Simulation summary

RPBE//r²SCAN+rVV10 predicts that the reaction HfCl* + F* + HCl(g) → HfCl2* + HF(g) at a top Hf atom (originally bonded to 5 F and 1 O) on a-HfO2 with 6.7 F/nm² (1.19 nm² cell) (remark: not checked against measurements; a state may be metastable; one patch of a glass that a learned potential made; the surface is metastable, as it has a lower form) has a ΔE of ligand uptake of 0.30 eV.